Simulation summary

PBEsol predicts that hexagonal Sr2NaAsCl2 (P-6m2, hexagonal) (remark: without LO-TO splitting) has a maximum zone-center phonon frequency (no LO-TO splitting) of 208 cm^-1.

PBEsol predicts that orthorhombic PdCo (Cmmm, orthorhombic) (+2% [001] uniaxial strain) has a maximum first-shell bond length around cobalt of 2.630 Å and a mean transverse strain ε_trans of -0.749 %.